Simulation summary

Crystal, Space group, System, Theory, Remark, Result
Ru(tmm)(CO)3 adsorbed on Al-terminated RuAl(100) precovered with 1.9 tmm per nm², -, "1.61 nm² cell, tmm: trimethylenemethane", rev-vdW-DF2, -, q_Bader(ads) -2.58 e; work-function difference between the surface with and without the adsorbate 0.25 eV
cubic beryllium telluride, "F4̄3m, cubic", "stretched along [110], otherwise unconstrained", DFT-r2SCAN, not checked against measurements, engineering strain corresponding to the ideal tensile strength 25 %
hafnium zirconate, "Pc, monoclinic", "substitutional Au on the Hf site (AuHf), net magnetization 0 μB (q = -3), 1 μB (q = -4)", DFT-HSE06, it has rearranged away from the named sites; one charge is never the lowest (negative U), (−3/−4) level relative to the valence band maximum 5.26 eV; (−3/−4) level's depth below the conduction band minimum 0.36 eV
a-In–Ga–Zn–O with cation ratio In:Ga:Zn = 1:1:4, -, "Zn atom (bonded to 4 O at 1.90 to 1.99 Å), quenched sample no. 6, free of defects", LAK on r2SCAN geometries, "such values missed their lab check; a learned potential made the glass; the sign means little, as η is near 1", ⁶⁷Zn quadrupole coupling constant (C_Q) -13.9 MHz
Al(C₂H₅)₂I adsorbate on Al/Cu-terminated η2-CuAl(001) slab (axes b < c < a), -, -, detailed balance with unit sticking on optB88-vdW//rev-vdW-DF2, the same calculation in rev-vdW-DF2 missed its lab check on binding energies, lg(k_des/s⁻¹) at T = 200 °C -2.4; lg(k_des/s⁻¹) at T = 300 °C 1.1; lg(k_des/s⁻¹) at T = 400 °C 3.6
"Ti(CH₃)Cl₃(ads) → Ti(CH₂)Cl₃(ads) + H(ads) on TiSi₂(111) (C54 phase, Si termination, I precoverage 5.9 nm⁻²)", -, surface cell area 1.36 nm², optB88-vdW//rev-vdW-DF2, the same calculation in rev-vdW-DF2 missed its lab check on clean surfaces' barriers; the layer has a lower arrangement that the search missed; the surface itself rearranges; it binds differently on the clean surface, "change in transition-state energy from the clean surface, with both energies relative to the gas 1.37 eV"
rhombohedral IGZO, "R3m, rhombohedral", "substitutional Ag on the In site (AgIn), ordered host lattice, charge-neutral defect with 2 unpaired electron spins, N_defect = 1 x 10^20 cm^-3", HSE06 (partly with r2SCAN force constants) + T-matrix and Boltzmann transport, "the same calculation in r2SCAN missed its lab check; leaves out scattering by the defect's spin or reorientation; the change in the bonds probably reaches beyond the atoms calculated; the real, disordered material conducts heat much less well", mean rate of pure mass-difference scattering of phonons by defects at 0.5 THz 5.5e-05 ns⁻¹; mean rate of pure mass-difference scattering of phonons by defects at 1 THz 0.00090 ns⁻¹; mean rate of pure mass-difference scattering of phonons by defects at 1.5 THz 0.0051 ns⁻¹; mean rate of pure mass-difference scattering of phonons by defects at 2 THz 0.015 ns⁻¹; mean rate of pure mass-difference scattering of phonons by defects at 3 THz 2.4 ns⁻¹; mean rate of pure mass-difference scattering of phonons by defects at 4 THz 0.40 ns⁻¹
monoclinic ZrO2, P21/c, "Sc on Zr's site next to Ta on Zr's site, in its lowest form at each charge", HSEsol, its two charges lie on unlike sites or axes; not checked against measurements, (+1/0) level relative to the valence band maximum 0.36 eV; pressure derivative of the (+1/0) level position above the valence-band maximum 12 meV/GPa; ∂(E_CBM − ε(+1/0))/∂P -5 meV/GPa
HO₂⁻ oxidation of the Si–C bond of the low-k organosilicate model cluster Si(OH)₂F–CH₃ in water, -, "3 additional explicit water molecules, 1 M etchant, stepwise oxidation", PBE0-D3(BJ)/SMD//B3LYP-D4, this method missed its lab check, Gibbs free energy barrier at 25 °C (largest rise from the reactants or any preceding minimum) 112.7 kJ/mol; decadic logarithm of the Eyring–Polanyi rate per bond in s⁻¹ at 25 °C with etchant at 1 mol dm⁻³ -6.9
gaseous SeMe(NEt2), -, name: (diethylamido)(methyl)selenium, PBE0-D3(BJ)//ωB97X-D3(BJ), not checked against measurements; the ion is at best metastable, adiabatic IE 6.99 eV
amorphous oxide of In and Zn in the atomic ratio 1:1, -, "O atom (neighbours Zn at 1.96 Å (which has 3 O), Zn at 1.98 Å (4 O), Zn at 2.17 Å (4 O), In at 2.18 Å (6 O); 2.78 Å from the defect) at interstitial H (charge -1; as H on metal; nearest metals Zn at 1.7 Å, In at 1.9 Å, Zn at 2.9 Å, Zn at 3.3 Å and Zn at 3.4 Å)", HSE06 ΔSCF on r2SCAN geometries, "not checked against measurements; a learned potential made the glass; usually not the lowest form at this charge; includes a lasting rearrangement of the glass; without the cell's charged background, about 0.2 eV higher per unit of positive charge", O 1s XPS binding energy shift vs. the mean over O atoms in the defect-free film 0.35 eV
amorphous In-Ga oxide (In:Ga = 1:2), -, "In atom (neighbours O at 2.10, 2.12, 2.15 and 2.34 Å; H at 1.83 Å; nearest metal Ga at 3.02 Å; 1.83 Å from the defect) at an O vacancy with one H 2.4 Å away (charge 0; as H on metal; the missing O was bonded to 2 In and 1 Ga; the metals nearest to the vacant site are Ga at 1.7 Å, In at 2.0 Å, In at 2.6 Å, In at 3.1 Å and Ga at 3.5 Å)", HSE06 on r2SCAN geometries, not checked against measurements; a learned potential made the glass; this method's Ga and In couplings were 30 to 70% too small in two measured radicals; the isotropic part lacks core polarization; this form is never the stable one in HSE06, ¹¹⁵In isotropic hyperfine coupling constant 98.0 MHz; ¹¹⁵In A-tensor principal value (smallest by absolute value) 88.0 MHz; ¹¹⁵In hyperfine coupling tensor principal component (intermediate in magnitude) 89.0 MHz; principal value of A(¹¹⁵In) with the largest magnitude 118 MHz
silicon dioxide, -, "Si PKA, α-quartz phase, primary knock-on atom with 4 bonds to O, 180 atoms, T = 0 K, initial velocity along [-0.41 0.18 0.24 -1] at 51° to one of its bond vectors, aimed 1.2 Å off the O atom 1.1 Å ahead", r2SCAN molecular dynamics, this method missed its lab check in oxides, E_d (any lasting lattice damage) 31.1 eV
orthorhombic-phase Hf₀.₅Zr₀.₅O₂ with TiN(111) top and bottom electrodes and 5.6 O atoms added per nm², -, Ti atom (bonded to 5 N at 2.04 to 2.15 Å and 1 O at 2.23 Å; bonded to the added O; 2.3 Å into the electrode from the electrode's outer plane that the polarization points towards) at O on N's site (3.5 Å into the electrode from the electrode's outer plane that the polarization points towards) in a stack, PBEsol ΔSCF on r2SCAN geometries, atoms' shifts narrowly missed their lab check; one small model of the interface; the oxide has a head-to-head domain wall, "defect-induced shift in the Ti 2p binding energy of the same atom -0.05 eV; initial-state component of the Ti 2p CLS vs. the same atom in the defect-free cell -0.04 eV; Ti 2p chemical shift due to final-state effects, relative to the same atom in the defect-free system -0.01 eV"
"oxidation in aqueous solution of the Si-Si bond in Si(OH)F-Si on an edge of a ten-silicon-atom cage capped with H, mimicking a (100) face, by H₂O₂ together with HF", -, "3 extra explicit H2O, preassociated etchant at 1 mol/L, multistep oxidation", ωB97M-V/SMD//B3LYP-D4, this method missed its lab check, Gibbs free energy barrier at 25 °C (largest rise from the reactants or any preceding minimum) 63.3 kJ/mol; common logarithm of the transition-state theory (TST) rate per bond per second with 1 molar pre-associated etchant at 25 °C 1.7
SiO₂ on Si₀.₇₅Ge₀.₂₅(001) biaxially strained to the Si lattice constant, -, O atom (bonded to 2 Si at 1.65 Å with an angle of 125°; 2.5 Å from the defect's centre; 1.4 Å into the Si0.75Ge0.25 from the interface) at interstitial H (charge 0; spin moment 1 μB; 0.6 Å into the amorphous SiO2 from the interface) in a stack, PBEsol ΔSCF on HSE06 geometries, atoms' shifts narrowly missed their lab check; one small model of the interface; the alloy is an ordered stand-in; the mean of any spin-split line; includes a wider rearrangement of the stack; includes this model's interface dipole, core-level shift (CLS) of O 1s from its mean binding energy inside the pristine (defect-free) amorphous SiO₂ -1.29 eV
the gas-phase oxygen transfer RuCl4 + N2O → RuOCl4 + N2, -, -, ωB97X-D3(BJ), a ground state's spin is unsure, q_Hirshfeld(Ru) in the first reactant 0.51 e
γ-InSe (R3m) doped with P on 2% of the Se sites (3.4×10²⁰ cm⁻³), -, "bulk van der Waals crystal, ordered neutral dopants on the site next to 3 In in the layer's lower half along z, lattice fixed at undoped-host r2SCAN+rVV10 values, 3m site, without spin-orbit coupling", TASK on r2SCAN+rVV10 geometries, "not checked against measurements; another form is close in energy, and other methods may prefer it", valence band maximum relative to the Fermi level 0.211 eV; depth of the Fermi level below the CBM 1.635 eV
bare Re(0001) surface, -, "reaction TiCl4 → TiCl3* + Cl* (dissociative adsorption), 1.05 nm² surface cell", r2SCAN+rVV10, other bonds change too, ΔZPE of reaction (separated reactants → product) 0.01 eV
amorphous oxide of Ga and Zn in the atomic ratio 1:1, -, "O atom (bonded to 1 Ga and 2 Zn at 1.86 to 1.96 Å), quenched sample no. 8, free of defects", r2SCAN with semicore states, such values missed their lab check; a learned potential made the glass, nuclear quadrupole coupling constant C_Q of ¹⁷O 5.16 MHz
freestanding (101)-oriented rutile GeO₂ (P42/mnm) film 6 cation layers thick, -, "in-plane lattice constants optimized, areas taken before relaxation, unpassivated", r2SCAN+rVV10, not checked against measurements, surface energy γ (mean of both faces) 2.03 J/m²; energy with the rutile-structured bulk (P42/mnm) taken as zero 489.3 meV per cation; absolute value of the vacuum-level discontinuity across the film 0.00 eV
bismuth- and fluorine-doped TiO₂ anatase (1 Bi in place of titanium and 1 F in place of oxygen in 16 formula units), -, "stress-free P1 structure, lowest-energy arrangement identified, parent anatase axes, a ≤ b", r2SCAN+rVV10, "this method missed its lab check; functionals give different space groups; the cell is polar, so this may be a frozen ferroelectric's response", frequency of the a-polarised soft phonon 250 cm^-1; soft-mode frequency ω_s in the b direction 236 cm^-1; ω_soft (E ∥ c) 320 cm^-1; relative contribution of the soft mode to the lattice dielectric constant along a 0.50; Δε_soft/ε_ion along b 0.36; soft-mode dielectric strength normalised to the sum over all polar phonons (E ∥ c) 0.15
cubic rhodium aluminide, "Pm3̄m, cubic", "Cu diffusion via vacancies, Rh-site substitutional–vacancy pair, vacancy also on the Rh site", RPBE on r2SCAN geometries, not checked against measurements; an upper bound; activation energies built on it missed their lab check, "3D migration barrier 3.12 eV; maximum saddle-point energy of the dopant-moving jumps, with the lowest dopant–vacancy pair as zero 2.11 eV"
"the aqueous cleavage of the Si-Si bond of Si(OH)-Si at a corner of a ten-atom cage cut from silicon and capped with H, as on a (111) face (a cluster model of silicon) by water (helped by H3PO4)", -, "3 further explicit waters, etchant at 1 mol/L, associative path", ωB97M-V/C-PCM//B3LYP-D4, this method missed its lab check, Gibbs free energy barrier at 25 °C (largest rise from the reactants or any preceding minimum) 102.4 kJ/mol; decadic logarithm of the Eyring–Polanyi rate per bond in s⁻¹ at 25 °C with etchant at 1 mol dm⁻³ -5.2